DFT results

r²SCAN run on HfSe (space group P6_3/mmc) finished: lowest optical phonon at the zone centre (negative if imaginary) = 112.7 cm⁻¹
r²SCAN run on GaAl3N3P (space group Amm2), at 3 GPa finished: lowest optical phonon at the zone centre (negative if imaginary) = 116.2 cm⁻¹
r²SCAN run on KBiNb2O6 (space group P4mm) finished: lowest optical phonon at the zone centre (negative if imaginary) = 41.61 cm⁻¹
GGA-PBEsol run on palmierite-type Sr3V2O8, biaxially strained by -1.5% in the (10-10) plane finished: lowest optical phonon at the zone centre (negative if imaginary) = -78.56 cm⁻¹, mean electronic relative permittivity = 3.941, long-wavelength refractive index (mean over directions) = 1.985
PET-OMAD-S (machine-learned potential) run on ZrNb2Mo3 (space group P4/mmm) finished: lowest optical phonon at the zone centre (negative if imaginary) = 69.22 cm⁻¹
r2SCAN+D3(BJ)-ATM run on Cs3KAg2P2 (space group Pm) finished: lowest optical phonon at the zone centre (negative if imaginary) = 45.67 cm⁻¹
MACE-MPA-0 (machine-learned potential) run on TiTaNi2Si2 (space group Amm2) (remark: doubtful: it relaxed to a cell whose proportions differ from the given one's by over 8%) finished: lowest optical phonon at the zone centre (negative if imaginary) = 97.88 cm⁻¹
vdW-DF3-opt2 run on Mg2Al2Se3Te2 (space group P-3m1) finished: lowest optical phonon at the zone centre (negative if imaginary) = 30.50 cm⁻¹
MACE-MPA-0 (machine-learned potential) run on Ag3AsS2Te2 (space group C2), in the unit cell of Ag3SbS2Te2 finished: lowest optical phonon at the zone centre (negative if imaginary) = 29.37 cm⁻¹
PET-OMAD-S (machine-learned potential) run on α-PbO2-type GeO2 (space group Pbcn), sheared by +5.4% between the [001] and [010] axes finished: lowest optical phonon at the zone centre (negative if imaginary) = 173.5 cm⁻¹
HSE run on SrNbNO2 (space group I4cm), under uniaxial strain of +1% in the [110] direction finished: lowest optical phonon at the zone centre (negative if imaginary) = 48.24 cm⁻¹
HSE run on PdAgN2 (space group R-3m) finished: lowest optical phonon at the zone centre (negative if imaginary) = 105.0 cm⁻¹